First-principles data

[r²SCAN+rVV10] a-SiBCN containing 8 at.% H (Si28B24N54C8H10 cell), reaction B-C + H2O → B-OH + H-C of one molecule with one B-C bond, attack on B (linked to 2 N, 1 C) with C leaving (linked to 2 B, 2 Si, at 99°/111°/118° to the breaking bond), for one representative linkage of 1.55 Å (remark: this method missed its lab check on reaction energies; the glass is a bond-switching model; this glass's gap and easiest reactions may be those of defects): overall reaction energy from the free gas molecule and guest-free glass to the product (negative if downhill) = -0.21 eV